Simulation summary

derived from HSE06, and from the study of a defect (r²SCAN, against HSE06's band edges) run on monoclinic SrAuO2 (space group C2/m), H_i defect finished: energy of formation of singly positively charged hydrogen with the Fermi energy at the hydrogen donor level = 0.79 eV
the study of adsorption in HSE06+D4 (starting from r²SCAN's structures) run on trigonal Mo5Ga (space group P-3m1), (0001) facet finished: H* adsorption energy ΔE_ads (hybrid DFT, HSE06+D4) = -0.67 eV, N* adsorption energy ΔE_ads (hybrid DFT, HSE06+D4) = -1.80 eV, E_ads(H) − E_ads(N) (HSE06+D4) = 1.13 eV
r2SCAN meta-GGA run on cubic Ca7Al (space group Fm-3m) finished: average volume per atom = 37.8 Å³ per atom
HSE06 hybrid DFT run on rhombohedral gadolinium iodide (GdI3) (space group R-3) finished: calculated bandgap energy = 3.66 eV
r2SCAN meta-GGA run on tetragonal AgCdAsS3 (space group P4322), (001) facet finished: ionization energy = 5.08 eV
r2SCAN meta-GGA run on orthorhombic Ti4TaC2N3 (space group Immm) finished: net spin moment = 0.00 μ_B/atom
r2SCAN meta-GGA run on cubic Pd2MnSn (space group Fm-3m), (110) facet (remark: on (110), S next to Mn, H to Pd, at a higher saddle than the lowest, with the bond at 1.75 Å) finished: DFT-r2SCAN transition-state energy for bond cleavage in H2S = -0.19 eV
RPBE run on monoclinic Co2SbTe2Se (space group P21/c), (100) facet, slab: large finished: RPBE E_ad(COOH) = -0.04 eV, RPBE E_ad(HCOO) = -0.41 eV, E_ads(COOH) − E_ads(HCOO) (RPBE) = 0.36 eV
r2SCAN meta-GGA run on rhombohedral Sc2Be17 (space group R-3m) finished: calculated density = 2.25 g/cc, energy relative to the most stable decomposition products = -2 meV per atom, cohesion energy = 4.01 eV per atom, density of states at the Fermi level = 0.18 per eV per atom; vs lab value: Sc2Be17 (phase not stated): density = 2.146 g/cm³ (X-ray density)
r2SCAN meta-GGA run on ZrAl3-type Pd3Tl (space group I4/mmm), interstitial B finished: binding energy E_b of one inserted B atom = 0.97 eV, volume occupied by a single inserted B atom = 9.2 Å3, B-induced change in net cell magnetic moment (one atom added) = 0.00 Bohr magnetons
DFT (PBEsol) run on BeAl2C2 (space group I-42d) finished: rigidity modulus = 146 GPa, E-modulus = 343 GPa
r2SCAN meta-GGA run on monoclinic titanium dioxide (TiO2) (space group C2/m) finished: calculated density = 3.71 g/cc, energy relative to the most stable decomposition products = 28 meV per atom, cohesion energy = 6.75 eV per atom; vs lab value: TiO2 (rutile, P42/mnm): density = 4.245 g/cm³, cohesive energy = 6.6 eV per atom